Simulation summary

clean Si$_{0.5}$Ge$_{0.5}$(100)-p(2×2) with buckled dimers, C atom (bonded to 3 H and N; one of 4 alike) of intact adsorbed SiMe2(NMe2)2, coverage 0.82 per nm² by HSE06 ΔSCF on r2SCAN+rVV10 geometries (remark: its lab check passed, but had no case like this; one random arrangement of the alloy; at best metastable, as a reacted form is lower) -> E$_B$(C 1s) (adsorbate-free surface E$_{vac}$ = 0, calibrated to one experimental line) 291.83 eV
interstitial O near the interface of amorphous HfO2 on amorphous In3GaZn2O8, 0.3 Å into the amorphous In3GaZn2O8 from interface 2, bonded to 1 Hf + 1 In + 1 O at charge 0, bonded to 2 Hf + 1 In at charge -2 by r²SCAN (remark: one site in one model; one charge is only metastable; the glass itself may hold the carrier; not converged with the cell's size; its depth differs with its charge; the same calculation in HSE06 missed its lab check) -> 0/-1 CTL referenced to the VBM of amorphous In$_3$GaZn$_2$O$_8$ 1.76 eV